Simulation summary

formula	symmetry	system	functional	surface energy [J/m^2]
titanium orthosilicate	Pmn21	(010) slab, 9.0 Å thick layer	DFT-PBE	0.6
HfZr2S6	P-3m1	(11-20) surface, 4.7 Å film	PET-MAD-S 1.6 (machine-learned potential)	0.0